At the RPBE//r²SCAN+rVV10 level, the reaction HBr(g) → Br(surface) + 1/2 H2(g) on clean Al(110) surface after uptake of 1.1 Br atoms/nm² (cell area 0.90 nm²) (remark: r2SCAN+rVV10 missed its lab check) shows a mean reaction energy (from zero up to this coverage) of -1.32 eV.
At the r²SCAN+rVV10 level, the reaction OH(surface) + 1/2 F2(g) → F(surface) + 1/2 O2(g) + 1/2 H2(g) on β-Si3N4(0001) with 6.0 OH and 6.0 NH per nm², after replacing 2.0 OH per nm² by F (1.50 nm² cell) (remark: not checked against measurements; the starting surface has a lower form) shows a mean reaction energy (from zero up to this coverage) of -0.73 eV.
According to rev-vdW-DF2//r²SCAN+rVV10, the reaction O(g) → O(surface) on initially bare Ru(10-10), after adsorbing 26.2 O per nm² (0.92 nm² cell) (remark: r2SCAN+rVV10 missed its lab check; a rebuilt layer, which a real surface needn't reach; r2SCAN+rVV10's magnetism here may be an artefact) has a mean reaction energy (from zero up to this coverage) of -4.87 eV.
At the r²SCAN+rVV10 level, the reaction O(surface) + Cl2(g) → 2 Cl(surface) + 1/2 O2(g) on initially bare, fully dehydroxylated (siloxane-bridged) α-quartz SiO$_2$(0001) after loss of 1.4 O/nm² and uptake of 2 Cl per O lost (cell area 1.44 nm²) (remark: not checked against measurements; a rebuilt layer, which a real surface needn't reach) shows a mean reaction energy (from zero up to this coverage) of 0.81 eV.
At the rev-vdW-DF2//r²SCAN+rVV10 level, the reaction HCl(g) → HCl(surface, split or whole) on hydroxylated monoclinic HfO2(001), with 7.6 bridging OH per nm², after adsorbing 7.6 HCl per nm² (1.05 nm² cell) (remark: not checked against measurements) shows a mean reaction energy (from zero up to this coverage) of -0.86 eV and a mean reaction energy (from 5.7 per nm² up to this coverage) of -0.39 eV.
According to r²SCAN+rVV10, the reaction H(surface) + 1/2 Cl2(g) → Cl(surface) + 1/2 H2(g) on Si$_{0.5}$Ge$_{0.5}$(100)-(2×1), with one H on each dimer atom, after replacing 6.5 H per nm² by Cl (cell area 1.23 nm²) (remark: this method missed its lab check on metals; one random arrangement of the alloy) has a mean reaction energy (from zero up to this coverage) of -1.67 eV.
At the r²SCAN+rVV10 level, the reaction H(g) → H(surface) on Si(111):H (one H atop each top-layer Si atom) at an added H coverage of 1.7 per nm² (cell area 1.15 nm²) (remark: this method missed its lab check on metals; a rebuilt layer, which a real surface needn't reach) shows a mean reaction energy (from zero up to this coverage) of -2.05 eV.
According to r²SCAN+rVV10, the reaction NH3(g) → N(surface) + 3/2 H2(g) on initially bare Cu(110), after adsorbing 2.8 N per nm² (0.72 nm² cell) (remark: this method missed its lab check) has a mean reaction energy (from zero up to this coverage) of 1.60 eV.
According to HSE06//r²SCAN+rVV10, the reaction H2O(g) → O(surface) + H2(g) on O/Ge(100), coverage 3.1 O nm⁻², adsorbed on the clean p(2×2) buckled-dimer reconstruction (cell area 1.28 nm²) (remark: r2SCAN+rVV10 missed its lab check on metals; a rebuilt layer, which a real surface needn't reach) has a mean reaction energy (from zero up to this coverage) of 0.18 eV.
At the HSE06//r²SCAN+rVV10 level, the reaction 1/2 H2(g) → H(surface) on 4H-SiC(0001), with one H on each top Si atom, after adsorbing 12.2 H per nm² (0.98 nm² cell) (remark: r2SCAN+rVV10 missed its lab check on metals; a rebuilt layer, which a real surface needn't reach; on the hexagonally stacked one of this polytype's two terraces) shows a mean reaction energy (from zero up to this coverage) of 0.19 eV and a mean reaction energy (from 8.1 per nm² up to this coverage) of 0.30 eV.
At the rev-vdW-DF2//r²SCAN+rVV10 level, the reaction I(g) → I(surface) on I adsorbed on clean RuAl(110), coverage 1.0 nm⁻² (cell area 1.00 nm²) (remark: r2SCAN+rVV10 missed its lab check; its electronic state is in doubt; r2SCAN+rVV10's magnetism here may be an artefact) shows a mean reaction energy (from zero up to this coverage) of -3.25 eV.
According to rev-vdW-DF2//r²SCAN+rVV10, the reaction OH(surface) + 1/2 Cl2(g) → Cl(surface) + 1/2 O2(g) + 1/2 H2(g) on wurtzite ZnO(0001) hydroxylated with 5.6 bridging OH per nm², after substitution of 3.7 OH per nm² by Cl (cell area 1.08 nm²) (remark: not checked against measurements; the polar slab has an unscreened field) has a mean reaction energy (from zero up to this coverage) of 0.56 eV.
According to r²SCAN+rVV10, the reaction HCl(g) → HCl(surface, split or whole) on surface obtained by adsorbing 0.9 HCl per nm² on the bare (101) face of anatase TiO$_2$ (cell area 1.16 nm²) (remark: not checked against measurements) has a mean reaction energy (from zero up to this coverage) of -1.08 eV.
At the r²SCAN+rVV10 level, the reaction Cl(g) → Cl(surface) on clean Ir(111) surface after uptake of 11.8 Cl atoms/nm² (cell area 0.76 nm²) (remark: this method missed its lab check; a rebuilt layer, which a real surface needn't reach) shows a mean reaction energy (from zero up to this coverage) of -2.81 eV.
At the rev-vdW-DF2//r²SCAN+rVV10 level, the reaction NH3(g) → N(surface) + 3/2 H2(g) on initially bare Mo(100), after adsorbing 10.1 N per nm² (0.79 nm² cell) (remark: r2SCAN+rVV10 missed its lab check; a rebuilt layer, which a real surface needn't reach; r2SCAN+rVV10's magnetism here may be an artefact) shows a mean reaction energy (from zero up to this coverage) of -1.20 eV.
According to r²SCAN+rVV10, the reaction O(surface) + 2 HBr(g) → 2 Br(surface) + H2O(g) on α-Al$_2$O$_3$(0001) (initially bare) after replacement of 5.1 O/nm² with 2 Br per O (cell area 1.37 nm²) (remark: not checked against measurements; a rebuilt layer, which a real surface needn't reach) has a mean reaction energy (from zero up to this coverage) of -0.75 eV and a mean reaction energy (from 2.9 per nm² up to this coverage) of 0.35 eV.
At the RPBE//r²SCAN+rVV10 level, the reaction NH2(surface) + HF(g) → F(surface) + NH3(g) on AlN(0001) with a mixed termination of 75% Al–NH$_2$ and 25% Al–NH$_3$, after F replaces 6.0 × 10¹⁴ NH$_2$ per cm² (cell area 1.00 nm²) (remark: not checked against measurements; the polar slab has an unscreened field) shows a mean reaction energy (from zero up to this coverage) of -1.74 eV and a mean reaction energy (from 3.0 per nm² up to this coverage) of -1.64 eV.
According to RPBE//r²SCAN+rVV10, the reaction OH(surface) + HCl(g) → Cl(surface) + H2O(g) on rearranged form of amorphous InGaZnO4 with OH, after replacing 1.7 OH per nm² by Cl (1.16 nm² cell) (remark: not checked against measurements; one patch of a glass that a learned potential made) has a mean reaction energy (from zero up to this coverage) of -0.77 eV and a mean reaction energy (from 0.9 per nm² up to this coverage) of -0.57 eV.
According to RPBE//r²SCAN+rVV10, the reaction HF(g) → HF(surface, split or whole) on initially bare bixbyite Y2O3(111), after adsorbing 1.5 HF per nm² (1.94 nm² cell) (remark: not checked against measurements) has a mean reaction energy (from zero up to this coverage) of -2.41 eV and a mean reaction energy (from 0.5 per nm² up to this coverage) of -2.38 eV.
According to rev-vdW-DF2//r²SCAN+rVV10, the reaction HF(g) → HF(surface, split or whole) on fluorinated monoclinic ZrO$_2$ (001) surface with 7.5 F in bridging sites per nm², after 0.9 HF per nm² adsorbed (cell area 1.07 nm²) (remark: not checked against measurements) has a mean reaction energy (from zero up to this coverage) of -1.31 eV.
At the HSE06//r²SCAN+rVV10 level, the reaction HCl(g) → HCl(surface, split or whole) on HCl-adsorbed hydroxylated β-Ga$_2$O$_3$(010) (0.7 HCl/nm² on a surface with 5.8 terminal and 5.8 bridging OH/nm²) (cell area 1.37 nm²) (remark: not checked against measurements) shows a mean reaction energy (from zero up to this coverage) of -1.22 eV.